Task: estimate the r2SCAN+rVV10 result for CrBi3Se6 (P21/m, monoclinic).
Answer: hole effective mass along [100] 0.56 m₀ and mh* (∥ b) 1.1 m₀

Q: What does r2SCAN meta-GGA give for Ir2MoV (P4/mmm, tetragonal)?
A: The real permittivity ε′ at 633 nm is 6.9 and the imaginary part of the dielectric constant at a wavelength of 633 nm is 35.

Q: What does r2SCAN meta-GGA give for Al2ZnY3 (P4/mmm, tetragonal)?
A: The elastic constant C11 is 98.0 GPa, the elastic constant C12 is 45.9 GPa, the elastic constant C13 is 53.7 GPa, the elastic constant C33 is 92.0 GPa, the elastic constant C44 is 66.6 GPa and the elastic constant C66 is 65.8 GPa.

Task: estimate the r2SCAN+rVV10 result for PbBaGeS4 (P21/m, monoclinic).
Answer: energy separation between the two highest valence bands 0.00 eV

Q: What does r2SCAN+U give for Na2SrPuBr8 (P2/m)?
A: The abs(CQ) for Sr is 56.9 MHz and the highest nuclear quadrupole resonance frequency of strontium is 9.23 MHz.

Task: estimate the r2SCAN meta-GGA result for V2O5 (Fdd2).
Answer: minimum V–O interatomic distance 1.57 angstrom

Task: estimate the r2SCAN+U result for VCsF3 (Pm-3m, cubic).
Answer: minimum V–F interatomic distance 2.14 angstrom and minimum Cs–F interatomic distance 3.03 angstrom

Q: What does r2SCAN meta-GGA give for KEuCu2F8 (I422)?
A: The computed Eg (direct) is 0.72 eV.